Q: What does r2SCAN molecular dynamics give for the recoil ejection of F from the surface of clean Mo(110) + 14.3 F/nm² (kick along the outward normal to the F atom, which has 2 F-Mo bonds to the surface and is outermost, 0.84 nm² cell at 0 K, one trajectory after a recoil of 5.598 eV)?
A: The elevation of F relative to its starting height at an elapsed time of 7.41 fs is 0.54 Å, the elevation of F relative to its starting height at an elapsed time of 16.27 fs is 1.06 Å, the elevation of F relative to its starting height at an elapsed time of 25.51 fs is 1.50 Å, the elevation of F relative to its starting height at an elapsed time of 39.66 fs is 2.03 Å and the elevation of F relative to its starting height at an elapsed time of 56.27 fs is 2.57 Å.

Q: What does r2SCAN molecular dynamics give for the recoil ejection of F from the surface of rearranged form of fluorinated rutile TiO2(110), with terminal F and bridging F (kick along the outward normal to the F atom, which has 1 F-Ti bond to the surface and is outermost, 1.15 nm² cell at 0 K, one trajectory after a recoil of 6.419 eV)?
A: The elevation of F relative to its starting height at an elapsed time of 7.01 fs is 0.53 Å, the elevation of F relative to its starting height at an elapsed time of 15.67 fs is 1.06 Å, the elevation of F relative to its starting height at an elapsed time of 26.98 fs is 1.59 Å, the elevation of F relative to its starting height at an elapsed time of 38.99 fs is 2.03 Å and the elevation of F relative to its starting height at an elapsed time of 56.27 fs is 2.55 Å.